Computed values

Formula & System & Theory & Remark & Isotropic ¹⁷O hyperfine coupling a [MHz] & Axial ¹⁷O hyperfine coupling b (A∥ = a + 2b) [MHz] \\
\hline
baddeleyite-type hafnium(IV) oxide & Zr–N complex (Zr$_\text{Hf}$–N$_\text{i}$), charge +2, spin 1/2, about C1 symmetry, nucleus: O with 1 N at 1.36 Å and 3 Hf at 2.24 to 2.43 Å, 1.36 Å from the atom with the most spin & r2SCAN on HSE06 geometries & in a test radical the isotropic part was over 25% off the all-electron value & -22.2 & -21.8 \\